Simulation summary

At the optB86b-vdW on r²SCAN geometries level, K$_{\mathrm{Ni}}$ in nickel monosilicide (NiSi) (space group Pnma) (remark: not checked against measurements) shows a solution energy of K relative to bulk K and bulk Ni of 6.85 eV.
According to transition-state theory on rev-vdW-DF2//r²SCAN+rVV10, the reaction O-Zr(C5H5)(NMe2)2* + H2O → O-Zr(C5H5)(NMe2)(OH)* + HNMe2 (co-reactant's ligand exchange; following O-H* + ZrCp(NMe2)3 → O-Zr(C5H5)(NMe2)2* + HNMe2; the grafted Zr is bonded to one O and one OH of the surface) on hydroxylated hexagonal La2O3(0001), with 10.0 OH per nm² (1.20 nm² cell) (remark: r2SCAN+rVV10 missed its lab check on barriers; the barrier may be largely the molecule's release from another site) has a log10 k$_{ads}$→TS (k in s⁻¹) at 100 °C of 8.7, a log10 k$_{ads}$→TS (k in s⁻¹) at 200 °C of 9.7, a log10 k$_{ads}$→TS (k in s⁻¹) at 300 °C of 10.4 and a log10 k$_{ads}$→TS (k in s⁻¹) at 400 °C of 10.8.
According to r²SCAN+rVV10, the reaction Al-O + HCl → Al-Cl + H-O of one molecule with one Al-O bond in a-Al$_3$O$_3$N (one representative 1.76 Å bond, attacked Al coordinated by 2 O and 2 N, leaving O by 3 Al at 93° and 137° to that bond) (remark: this method missed its lab check on reaction energies; a learned potential made the glass; other bonds change too; the search is unsure in glasses with a metal; the attacked bond doesn't fully break) has a ΔG$_{rxn}$ (25 °C, each gas at 1 bar) of 2.58 eV, a ΔG$_{rxn}$ (400 °C, each gas at 1 bar) of 3.20 eV and a ΔG$_{rxn}$ (900 °C, each gas at 1 bar) of 4.00 eV.
At the r²SCAN level, Cl$_{\mathrm{S}}$ in cubic zinc sulfide (charge +1, atom: S with 4 Zn at 2.29 to 2.36 Å, 3.8 Å from the defect) shows a ground-state partial charge on sulfur from Bader analysis of -0.93 e and a Bader charge difference Δq of S (defective minus pristine crystal) of 0.01 e.
At the PBEsol (partly with r²SCAN force constants) + T-matrix and Boltzmann transport level, Au$_{\mathrm{Zn}}$ in zincite (zinc oxide) (orientationally averaged, 1×10²⁰ cm⁻³ defects in the +1 charge state, Au displaced from the lattice site on relaxation, without phonon–carrier scattering) (remark: the same calculation in r2SCAN missed its lab check on dopants that give free carriers; the defect's scattering is probably a little low; sensitive to a small gap between the defect's levels) shows a relative decrease in lattice thermal conductivity κ$_L$ at room temperature of 45 % and an increase in inverse thermal conductivity at room temperature of 18 m K/kW.
According to LDA, Ca/Hf co-substituted GaN in the layered hexagonal phase, kept flat, with cation-site fractions of 16.7% and 16.7%, respectively (lattice-matched in plane to wurtzite (0001), biaxially strained by +2%, one SQS supercell (Ga$_{32}$Ca$_8$Hf$_8$N$_{48}$)) (remark: not checked against measurements) has an energy relative to the wurtzite film of 235.7 meV per formula unit.
According to PBEsol on HSE06 geometries, an O vacancy with added 2 H (charge +4; 0.7 Å into the amorphous HfO2 from the interface; nearest its centre are O at 0.4 Å, H at 0.7 Å and Zn at 2.0 Å) in a stack of a-HfO$_2$-coated a-In$_3$GaZn$_2$O$_8$ (remark: atoms' shifts narrowly missed their lab check; one small model of the interface; includes a wider rearrangement of the stack; the passivant doesn't stay bonded at the defect) has a defect-induced initial-state O 1s CLS of a single atom at 0.4 Å from the centre of the defect of 1.86 eV, a defect-induced initial-state Zn 2p CLS of a single atom at 2.0 Å from the centre of the defect of 0.32 eV, a defect-induced initial-state Hf 4f CLS of a single atom at 2.2 Å from the centre of the defect of 0.52 eV, a defect-induced initial-state Hf 4f CLS of a single atom at 2.4 Å from the centre of the defect of 0.57 eV, a defect-induced initial-state O 1s CLS of a single atom at 2.5 Å from the centre of the defect of 0.32 eV and a defect-induced initial-state O 1s CLS of a single atom at 2.6 Å from the centre of the defect of 0.41 eV.
At the LDA level, an anti-aligned CdCl$_2$-on-SnSe$_2$ bilayer in the AbC AcB registry (stacking notation starts at the bottom, capitals mark anions, common in-plane lattice imposed on the layers) (remark: not checked against measurements) shows an E$_{VBM}$ − E$_{vac}$ (top side) of -5.993 eV and an energy of the conduction band bottom with the top-side vacuum level set to zero of -5.290 eV.
According to rev-vdW-DF2, Mo(111) with one top-layer Mo atom replaced by Mn (remark: this method missed its lab check on pure metals) has an E$_{sub}$ (vs. free Mn atom and solid Mo) of -3.96 eV and an energy of the impurity at this site relative to the same kind of site 5.2 Å deep (negative means more stable here) of -0.66 eV.
According to PBE0-D3(BJ)/SMD//B3LYP-D4, HO$_2$⁻ cleavage of the Si–N bond in Si(NHSiH$_3$)(OH)$_2$–NHSiH$_3$ (Si3N4 cluster model) in aqueous solution, without O–O bond scission (extra explicit waters: 3, etchant: 1 M, mechanism: associative) (remark: this method missed its lab check; ωB97M-V's Si-N barriers are far below those from measured etch rates) has a Gibbs free energy of activation ΔG‡ at 25 °C for the greatest climb from the reactants or any previously reached minimum of 61.2 kJ/mol and a common logarithm of the transition-state theory (TST) rate per bond per second in 1 molar etchant at 25 °C of 2.1.
According to r²SCAN, Bi$_{\mathrm{Nb}}$ in niobium nitride (NbN) (space group P$\bar{6}$m2) (Δμ$_i$ ≤ 0 and vacancy E$_f$ ≥ 0 as the only bounds on the rich limits, no limits from other compounds) (remark: not checked against measurements) has a Bi impurity formation energy in the Nb-rich limit, referenced to bulk Bi of 6.96 eV and a Bi impurity formation energy in the N-rich limit, referenced to bulk Bi of 4.30 eV.
At the HSE06 ΔSCF level, a C atom (bonded to 3 Si at 1.77 to 1.78 Å; 2.1 Å from the defect's centre; 5.7 Å into the 4H-SiC from the interface at the C face (000-1) of 4H-SiC) (the higher in binding energy of 2 such) at a Si vacancy (charge -3; spin moment 1 μB; 6.4 Å into the 4H-SiC from the interface at the C face (000-1) of 4H-SiC) in a stack of SiO$_2$/4H-SiC structure with polar interfaces (remark: atoms' shifts narrowly missed their lab check; one small model of the interface; the mean of any spin-split line) shows a C 1s CLS vs. the same atom with the defect absent of -3.10 eV.
According to rev-vdW-DF2, Al(N(CH3)2) adsorbed on Al/Cu-terminated θ-CuAl2(101) has a nearest-neighbour Al_ads–Cu_surf distance of 2.41 Å, a shortest adsorbate-surface Al-Al bond length of 2.67 Å, a nearest-neighbour N_ads–Al_surf distance of 2.06 Å, an Al–N bond length in the adsorbate of 1.95 Å and a C–N bond length in the adsorbate of 1.49 Å.
At the binary-encounter-Bethe (BEB) theory on Hartree-Fock orbitals with an ωB97M-V threshold level, gaseous Mo(OMe)3 (name: trimethoxomolybdenum) (remark: not checked against measurements) shows a σ$_{ion}$ (total, electron impact, 8 eV) of 0.0369 Å², a σ$_{ion}$ (total, electron impact, 10 eV) of 0.349 Å², a σ$_{ion}$ (total, electron impact, 12 eV) of 0.780 Å² and a σ$_{ion}$ (total, electron impact, 15 eV) of 2.25 Å².
At the HSE level, the (La$_{\mathrm{Zr}}$–Al$_{\mathrm{Zr}}$) defect complex in ordered Hf$_{0.5}$Zr$_{0.5}$O$_2$ (space group Pc) (polar orthorhombic phase, Hf and Zr in alternate (001) planes, charge -1, spin 1/2, about C1 symmetry, nucleus: Hf with 7 O at 2.05 to 2.30 Å, 2.14 Å from the atom with the most spin) (remark: this charge is never the stable one; the isotropic part lacks core polarization) shows a Hf-177 isotropic HFCC of 6.60 MHz and an axial part (A∥ − A$_{iso}$)/2 of the ¹⁷⁷Hf hyperfine tensor of 3.11 MHz.
At the rev-vdW-DF2 level, niobium cluster (n = 2) on a bare alpha-phase Al$_2$O$_3$(0001) substrate (lowest-energy structure found, unreacted with the surface) (remark: the same calculation in r2SCAN+rVV10 missed its lab check) shows a binding energy per atom relative to isolated adatoms (positive = bound) of 0.88 eV, an E$_{detach}$ (one atom to an isolated adatom) of 1.76 eV and an energy per metal atom referenced to the bulk phase of the metal of 3.02 eV.
According to r²SCAN, an O atom (bonded to 3 Ga; 2.68 Å from the defect) at two interstitial H from a split H2 (charge 0; as one H on metal and a hydroxyl; the metals nearest to either H are Zn at 1.7 Å, Zn at 1.7 Å, Zn at 2.3 Å, Ga at 2.4 Å and Ga at 2.6 Å) in a-InGaZnO$_4$ at a low density of 5.53 g/cm³ (remark: not checked against measurements; a learned potential made the glass; with the core hole its sign may differ) has an initial-state O 1s core-level binding energy shift relative to the O average in the defect-free film of -0.14 eV and a defect-induced initial-state shift in the O 1s binding energy of the same atom of 0.01 eV.
According to HSE, vanadium (V, which isn't a vacancy) on Ba's site in tetragonal BaTiO3 (space group P4mm) (remark: the perfect host is probably unstable at 0 K; this method missed its lab check) has a maximum stable charge state of 3 e and a minimum stable charge state of 0.00 e.
At the DD-PBE0 + transition-state theory with r²SCAN prefactors level, H interstitial in amorphous Ga-Zn-O (Ga:Zn = 1:5) (150-atom model no. 7) (remark: a learned potential made the glass; the activation energy is too high, to judge by measurements) shows an Arrhenius pre-exponential of the diffusivity as log10(D$_0$ in cm²/s), q = +1, T = 100–400 °C of -1.0.
At the rev-vdW-DF2 level, the dissociation of adsorbed SiH$_2$Cl$_2$ into adsorbed SiH$_2$Cl and adsorbed Cl on the Si-terminated (011) surface of IrSi (b < a < c setting) precovered with 5.1 F per nm² (surface cell area 1.57 nm²) (remark: this method missed its lab check on clean surfaces' barriers; any barrier to entering the layer is left out; only an estimate, as no saddle converged) shows an E$_{TS}$ − E(gas-phase reactant) of 0.11 eV.
At the ωB97X-D3(BJ) level, the transition state of the gas-phase silylation Cu(acac)2 + SiH2Cl2 → Cu(SiHCl2)(acac) + Hacac (doublet path; Hacac: acetylacetone (enol), acac: acetylacetonate) shows a Cu-O distance (breaking bond) of 1.93 Å, a Mayer bond order of the breaking Cu–O bond of 0.63, a H-Si distance (breaking bond) of 1.77 Å, a Mayer bond order of the breaking H–Si bond of 0.40, a Cu-Si distance (forming bond) of 2.50 Å and a Mayer's bond order for the nascent copper-silicon bond of 0.53.
According to r²SCAN, a Zn atom (bonded to 4 O; 3.52 Å from the defect) at an O vacancy holding two H (charge 0; as two H on metals; the missing O was bonded to 2 In and 2 Zn; nearest metals Zn at 2.1 Å, Zn at 2.1 Å, In at 2.2 Å, In at 2.8 Å and Zn at 3.2 Å) in amorphous oxide of In and Zn in the atomic ratio 1:5 (remark: such values missed their lab check; a learned potential made the glass) has a ⁶⁷Zn quadrupole coupling C_Q (eQV_zz/h) of -13.5 MHz and a quadrupolar asymmetry parameter η$_Q$ of 0.31.
According to optB88-vdW on rev-vdW-DF2 geometries, an ordered monolayer of the phosphonic acid C18H39O3P (R-PO(OH)2 → RPO3H* + H*, R = octadecyl, H* on a surface anion) on bare RuO2(110) (2.55 molecules per nm², 1 per cell) (remark: not checked against measurements; r2SCAN+rVV10's magnetism here may be an artefact; without spin, though the layer may be magnetic) has a reaction energy per molecule relative to the uncoated surface and gas-phase molecules (negative = favorable) of -5.69 eV.
According to GGA-PBEsol, a single O adatom on Pt(100) (remark: not checked against measurements) has an E$_{ads}$ (vs. isolated atom, negative = bound) of -4.829 eV.
According to r²SCAN+rVV10, perovskite PbZrO3 (stress-free, space group R3c) (remark: not checked against measurements) has a shortest pseudocubic lattice constant of 4.152 Å, a middle pseudocubic lattice constant of 4.152 Å, a longest pseudocubic lattice constant of 4.153 Å, a V$_f$.u. of 71.61 Å^3 and a maximum displacement d$_{max}$ from ideal sites of 0.51 Å.
According to harmonic transition-state theory on RPBE//rev-vdW-DF2, the reaction Ni(iPr-dad)2* → Ni(iPr-dad)* + iPr-dad* on Al/Ni-terminated NiAl(110) precovered with 7.3 CH3 per nm² (1.64 nm² cell, iPr-dad: 1,4-diisopropyl-1,4-diazabutadiene) (remark: may be too fast, as any rise to the separated fragments isn't counted) has a log10(s$_r$) at 300 °C, with s$_r$ the reactive sticking coefficient without blocking by the layer of -30.2.
At the RPBE + harmonic transition-state theory on rescaled rev-vdW-DF2 geometries and vibrations level, outward diffusion of H at the ferromagnetic Co(0001) surface (the most weakly bound atom of an adsorbed layer of 10.5 H atoms/nm² (5 per cell), with the others left on the surface, from its most stable site 2.15 to 4.3 Å deep to that up to 2.15 Å deep, no tunneling) (remark: not checked against measurements) shows a log₁₀[k(200 °C)/s⁻¹] of 6.3, a log₁₀[k(300 °C)/s⁻¹] of 7.5 and a log₁₀[k(400 °C)/s⁻¹] of 8.3.
According to RPBE on rescaled r²SCAN geometries, a freestanding 3.09-nm-thick (101)-oriented thin film of Os$_2$Al$_3$ (space group I4/mmm) (51-atomic-layer slab with two Al-terminated surfaces, each cleaved 0.59 Å above the underlying Al layer) (remark: functionals differ widely on its moments) has a g(E$_F$), electronic density of states per atom at the Fermi level of 0.353 states/(eV atom).
According to a mean-field microkinetic model on RPBE//rev-vdW-DF2 (worse than guessing on published processes), thermal atomic layer deposition of Ni on Ni(111) using Ni(iPr-dad)2 followed by HI and then H$_2$ (doses: 10 Pa for 2 s then 100 Pa for 10 s then 100 Pa for 10 s, with 5 s purges, iPr-dad: 1,4-diisopropyl-1,4-diazabutadiene) (remark: this model missed its lab check; the model has no sink for the precursor's carbon, so any that stays limits growth; no growth of Ni; that may be false, as this functional puts deposition too far uphill) has a net number of Ni atoms deposited per unit area per cycle at 100 °C of 0.00 atoms/nm².
According to PBEsol on r²SCAN+rVV10 geometries, a free-standing (101) film of 8 cation layers cut from polar orthorhombic (Pca21) HfO2 (polar axis c, with 2 × (F⁻ added on the positive face and O replaced by F on the negative face) per 36 Å² cell) (remark: not checked against measurements; includes the effect of the field from its faces' net charge; the bare film is only metastable; it may have no barrier to the lower form; only metastable) has an energy change ΔE on adding charges to the faces of the bare film by uptake of HF and loss of H$_2$O (per pair, negative when favoured) of -2.723 eV.
At the r²SCAN with a full core hole level, an O atom (neighbours Ga at 1.83 Å (which has 4 O), Ga at 1.86 Å (4 O), Zn at 1.91 Å (4 O)) in amorphous oxide of Ga and Zn in the atomic ratio 1:1 (defect-free quenched configuration #7, spectral broadening 1 eV, measured ZnO peak used as the energy calibration standard) (remark: such values missed their lab check; a learned potential made the glass) shows a rising-edge energy at 0.25 Mb in the O K-edge absorption spectrum of 532.93 eV, an intensity-weighted mean energy of the O K-edge absorption (528–548 eV) of 538.90 eV, a 1st peak energy in O K-XANES (of 2 peaks) of 535.0 eV and an E$_{peak}$ (O K-edge XAS, 2nd of 2 peaks) of 546.4 eV.
At the RPBE on rescaled r²SCAN geometries level, cleavage fracture on (10$\bar{1}$0) planes in titanium diboride (TiB$_2$) (space group P6/mmm) (AlB$_2$ structure, interlayer spacing of 0.87 Å at the cleavage plane before separation, one face B-terminated and the other Ti-terminated) (remark: not checked against measurements) shows a relaxed cleavage energy (sum over both faces, 1×1 cell) of 8.42 J/m^2, a rigid W$_{sep}$ (both faces together, unrelaxed) of 9.39 J/m^2 and an ideal cleavage strength (rigid separation, estimated at the opening where the r2SCAN stress peaks) of 62.5 GPa.